DFT results

We ran r2SCAN+rVV10+SOC on the (110) face of Pt-Au-Cu compound PtAu4Cu5 (P4/mmm) (7.9 Å thin film) (remark: doubtful) and found that its density of states within about 0.2 eV of the Fermi level is 0.353 states/eV per atom.
We ran vdW-DF2 on the (010) face of Cr-Ru compound CrRu2 (Pnma) (6.0 Å thin film) (remark: doubtful) and found that its density of states within about 0.2 eV of the Fermi level is 1.196 states/eV per atom, its spin polarisation near the Fermi level is 3.99 % and its largest spin moment on one atom is 2.246 μB.
When the Ni-Au compound NiAu8 (I4/mmm) is calculated with HSE06, the density of states within about 0.2 eV of the Fermi level is 0.255 states/eV per atom.
We ran TM on a slab model of the (100) surface of strontium palladium silicide SrPd2Si2 (thickness ~8 Å, Pt replacing the outermost Pd atoms) and found that its density of states within about 0.2 eV of the Fermi level is 0.424 states/eV per atom.
When the Hf-Mo-Pd compound Hf4MoPd3 (P4/mmm) is calculated with r2SCAN+SOC, the density of states within about 0.2 eV of the Fermi level is 0.831 states/eV per atom.
When the (101) face of copper hafnium phosphide CuHfP2 (P4/nmm) (9.9 Å thin film) is calculated with r2SCAN, the density of states within about 0.2 eV of the Fermi level is 0.400 states/eV per atom.
When the (101) face of calcium tantalum germanide CaTaGe (P4/nmm) (7.2 Å thin film) is calculated with r2SCAN, the density of states within about 0.2 eV of the Fermi level is 0.618 states/eV per atom.
When the (001) surface of SrN (C2/m) (6.6 Å film) is calculated with optB88-vdW, the density of states within about 0.2 eV of the Fermi level is 0.748 states/eV per atom.
When the (001) face of yttrium rhodium aluminum germanide Y2RhAl4Ge2 (I4/mmm) (9.8 Å thin film) is calculated with HISS, the density of states within about 0.2 eV of the Fermi level is 0.514 states/eV per atom.
When the (100) face of hafnium niobium silicide HfNb2Si2 (P4/mbm) (13.6 Å thin film) is calculated with PBEsol, the density of states within about 0.2 eV of the Fermi level is 0.635 states/eV per atom.
We ran LDA on the (100) face of AgSO4 (I-4) (8.8 Å thin film) and found that its density of states within about 0.2 eV of the Fermi level is 0.609 states/eV per atom.
When the (110) face of Ca-Pt-Pd compound Ca2PtPd (Fm-3m) (9.7 Å thin film) is calculated with BEEF-vdW (remark: doubtful), the density of states within about 0.2 eV of the Fermi level is 0.351 states/eV per atom.
When WN (Pm-3m) is calculated with r2SCAN+SOC, the density of states within about 0.2 eV of the Fermi level is 0.278 states/eV per atom.
We ran HISS on the (100) surface of Ca2Ag (I4/mmm) (3.7 Å film) (remark: doubtful) and found that its density of states within about 0.2 eV of the Fermi level is 0.548 states/eV per atom.
When the nickel selenide Ni2Se3 (R-3c) is calculated with HISS, the density of states within about 0.2 eV of the Fermi level is 0.429 states/eV per atom.
We ran r2SCAN+D3(BJ)+SOC on HfTiCu (I4mm) and found that its density of states within about 0.2 eV of the Fermi level is 0.507 states/eV per atom and its mean Fermi velocity is 3.405 10⁵ m/s.
When the (10-10) face of lanthanum aluminum antimonide La6AlSb2 (P-62m) (22.0 Å thin film) is calculated with PBEsol, the density of states within about 0.2 eV of the Fermi level is 1.352 states/eV per atom.
We ran r2SCAN on a slab model of the (001) surface of Nb-Ru compound Nb2Ru (thickness ~10 Å, Al replacing the outermost Nb atoms) and found that its density of states within about 0.2 eV of the Fermi level is 0.464 states/eV per atom.
We ran LDA on the (110) face of V-Cr-Mn compound V2CrMn (Fm-3m) (8.1 Å thin film) and found that its density of states within about 0.2 eV of the Fermi level is 1.062 states/eV per atom.
We ran PBEsol on the (101) surface of Mg4AlSn (P4/mmm) (11.6 Å film) (remark: doubtful) and found that its density of states within about 0.2 eV of the Fermi level is 0.462 states/eV per atom.
When the (010) face of vanadium molybdenum oxide VMoO5 (Cm) (5.6 Å thin film) is calculated with HSE06, the density of states within about 0.2 eV of the Fermi level is 0.170 states/eV per atom.
When the (10-10) face of hafnium chromium boride Hf2CrB6 (P6/mmm) (4.6 Å thin film) is calculated with HSE06, the density of states within about 0.2 eV of the Fermi level is 0.245 states/eV per atom, the spin polarisation near the Fermi level is -8.41 % and the largest spin moment on one atom is 2.347 μB.
When the (110) surface of MgAg2Cu (Fm-3m) (6.7 Å film) is calculated with SOGGA (remark: doubtful), the density of states within about 0.2 eV of the Fermi level is 0.413 states/eV per atom.
We ran PBEsol on the (100) face of zirconium molybdenum nitride Zr2MoN3 (C2/m) (5.7 Å thin film) and found that its density of states within about 0.2 eV of the Fermi level is 0.364 states/eV per atom.